Simulation summary

[r2SCAN+rVV10] C2H6/(2×1)-O/W(110) with half a monolayer of threefold-site O, coverage 0.88 × 10¹⁴ cm⁻², molecular state: minimum nonbonded H(ads)···W(surf) distance = 2.84 angstrom, largest C-H bond length change, adsorbed minus free molecule = 0.009 angstrom, largest Δd(C-C) on adsorption = -0.004 angstrom